Simulation summary

wurtzite AlN (P6$_{3}$mc), Y replacing Al paired with Si replacing Al / r²SCAN / charge-state transition level (+/0) referenced to the VBM: 4.60 eV / acceptor ionization energy (0/-): 4.86 eV